Computed values

compound; case; method; remark; initial-state chemical shift of the Ga 1s binding energy from its mean in the defect-free film [eV]; initial-state Ga 1s core-level binding energy shift relative to the same atom in the defect-free structure [eV]
amorphous InGaZnO4 (cooled at 270 K/ps); "Ga atom (with a share of the trapped electrons; neighbours O at 1.87, 1.89 and 1.96 Å; nearest metal In at 2.71 Å; 1.67 Å from the defect) at an O vacancy (charge 0; the missing O was bonded to 1 In and 2 Ga; nearest metals Ga at 1.7 Å, In at 2.0 Å, Ga at 2.1 Å, Ga at 3.0 Å and Zn at 3.3 Å)"; r2SCAN; "not checked against measurements; a learned potential made the glass; with the core hole its sign may differ"; 0.07; -0.07